Simulation summary

Compound & System & Theory & Remark & Result \\
\hline
an extra K atom in amorphous silicon oxycarbide with 9% C and no H & Fermi level at mid-gap & r2SCAN & not checked against measurements; the glass is a bond-switching model & most stable charge state 1 e \\
solid Al(C14H26N3)(Me)2 (C14H26N3 has SMILES CC(C)(C)NCc1ccc(CNC(C)(C)C)[n-]1) & molecular solid, P1̄, 2 f.u. per primitive cell & r²SCAN-D4//rev-vdW-DF2 & the same calculation in rev-vdW-DF2 missed its lab check on differences between like compounds & static sublimation energy (no vibrations) 126.6 kJ/mol; sublimation enthalpy at 298 K (estimated as the static energy minus 2RT) 121.6 kJ/mol; D4 dispersion part of the static sublimation energy 74.2 kJ/mol \\
the reaction CHCHCHC* + O* → CCHCHC* + OH* on Ru(0001) & - & RPBE//rev-vdW-DF2 & - & activation barrier from the separately adsorbed reactants 1.49 eV \\
isolated system of one neutral technetium atom and one neutral lutetium atom & ΔE = E_pair − ΣE_atom, lowest electronic state identified & scalar-relativistic LDA & not checked against measurements & interaction energy (0.35 Å apart) 10190.3 eV; interaction energy (0.4 Å apart) 6965.9 eV; interaction energy (0.45 Å apart) 4874.4 eV; interaction energy (0.5 Å apart) 3419.7 eV; interaction energy (0.6 Å apart) 1782.3 eV; interaction energy (0.7 Å apart) 1002.7 eV \\